Calculated properties

We ran DFT-PBE on a neutral missing iodine atom in LiPbOI in C2/m (24-atom cell, chemical potentials of the pure elements) and found that its defect formation energy is 2.93 eV.
When a neutral missing sulfur atom (site 2 of 6) in CdZn₅S₆ (cadmium zinc sulfide) in P3m1 (48-atom cell, chemical potentials of the pure elements) is calculated with DFT-PBEsol, the defect formation energy is 3.71 eV.
When a neutral Al-on-In antisite in InAlN2 in P3m1 (36-atom cell, from the pure elements) is calculated with DFT (LDA) (remark: doubtful: it includes the strain energy of another functional's geometry), the defect formation energy is -3.18 eV.
We ran revPBE on a neutral missing germanium atom in Si₄GeC₃ in P-43m (32-atom cell, chemical potentials of the pure elements) (remark: doubtful: it includes the strain energy of another functional's geometry) and found that its defect formation energy is 0.37 eV.
We ran DFT (LDA) on a neutral missing gallium atom in calcite-type gallium borate (40-atom cell, chemical potentials of the pure elements) (remark: doubtful: it includes the strain energy of another functional's geometry) and found that its defect formation energy is 10.59 eV.
We ran DFT-PBE on a neutral missing aluminum atom in GaAlO₃ (gallium aluminum oxide) in R-3 (40-atom cell, chemical potentials of the pure elements) (remark: doubtful: it includes the strain energy of another functional's geometry) and found that its defect formation energy is 11.89 eV.
We ran DFT-PBEsol on a neutral missing antimony atom in Nb₆BiSb (niobium bismuth antimonide) in Pm-3 (32-atom cell, chemical potentials of the pure elements) and found that its defect formation energy is 5.80 eV.
We ran DFT-PBE on a neutral missing silicon atom in alpha-diplatinum silicide (24-atom supercell, Si-rich conditions) and found that its defect formation energy is 2.56 eV.
We ran DFT (LDA) on a neutral Br vacancy in BeBr2 in P3121 (27-atom cell, Be-rich) (remark: doubtful: it includes the strain energy of another functional's geometry) and found that its defect formation energy is 2.89 eV.
We ran PBE+D3 on a neutral missing selenium atom (site 1 of 7) in ordered In₀.₁₂₅Ga₀.₈₇₅Se₀.₈₇₅S₀.₁₂₅ in P3m1 (48-atom cell, chemical potentials of the pure elements) (remark: doubtful: it includes the strain energy of another functional's geometry) and found that its defect formation energy is 2.82 eV.
When a neutral missing gallium atom (site 5 of 8) in ordered GaTe₀.₅Se₀.₅ in P3m1 (48-atom cell, chemical potentials of the pure elements) is calculated with PBE+D3(BJ), the defect formation energy is 2.14 eV.
When a neutral Te vacancy (6-fold site) in Bi2Te3 in R-3m (under -2.25% of biaxial strain in the (0001) plane, 35-atom cell, Bi-rich) is calculated with PET-OMat-S+D3(BJ) (machine-learned potential), the defect formation energy is 1.50 eV.
When a neutral silicon antisite on the palladium site (11-fold site) in Pd₆GeSi₂ in P3 (27-atom cell, chemical potentials of the pure elements) is calculated with DFT-PBE, the defect formation energy is 1.94 eV.
We ran DFT-PBE on a neutral N vacancy (next to 1 Ga and 3 In) in In3GaAl2N6 in P3m1 (36-atom cell, from the pure elements) and found that its defect formation energy is 1.21 eV.
When a neutral missing carbon atom (site 3 of 4) in ordered Ge₀.₅Si₂Sn₀.₅C₂ in P3m1 (30-atom cell, chemical potentials of the pure elements) is calculated with DFT-PBE, the defect formation energy is 2.80 eV.
We ran DFT (LDA) on a neutral missing scandium atom in CdSc₂O₄ (cadmium scandium oxide) in Fd-3m (28-atom cell, chemical potentials of the pure elements) (remark: doubtful: it includes the strain energy of another functional's geometry) and found that its defect formation energy is 14.45 eV.
We ran PBE+D3(BJ) on a neutral aluminum antisite on the phosphorus site (site 1 of 2) in ordered Ga₀.₅Al₀.₅P₀.₇₅As₀.₂₅ in Pmm2 (32-atom cell, chemical potentials of the pure elements) (remark: doubtful: it includes the strain energy of another functional's geometry) and found that its defect formation energy is 3.66 eV.
We ran PW91 on a neutral missing indium atom in ordered In₀.₅Ga₀.₅AlO₃ in R3 (40-atom cell, chemical potentials of the pure elements) (remark: doubtful: it includes the strain energy of another functional's geometry) and found that its defect formation energy is 7.46 eV.
When a neutral missing tungsten atom in C40 tungsten disilicide (27-atom supercell, W-rich conditions) is calculated with DFT (r2SCAN) (remark: doubtful: it includes the strain energy of another functional's geometry), the defect formation energy is 2.27 eV.
We ran PET-OMAD-S (machine-learned potential) on a neutral Pt-on-Te antisite in a sheet of Pt2Se3Te (24-atom cell, from the pure elements) and found that its defect formation energy is 1.56 eV.
We ran DFT-PBEsol on a neutral missing niobium atom in A15 niobium-germanium (32-atom supercell, Ge-rich conditions) and found that its defect formation energy is 1.54 eV.
When a neutral Se vacancy (site 1 of 4) in WMo3Se8 in Pmm2 (24-atom cell, from the pure elements) is calculated with MACE-MPA-0+D3(BJ) (machine-learned potential), the defect formation energy is 2.92 eV.
We ran DFT-PBEsol on a neutral Hf vacancy (site 1 of 3) in Hf3P2 in Pnma (40-atom cell, Hf-rich) and found that its defect formation energy is 3.08 eV.
When a neutral Cu interstitial in SnGe3Si12 in P1 (32-atom cell, from the pure elements) is calculated with DFT-PBEsol, the defect formation energy is 1.25 eV.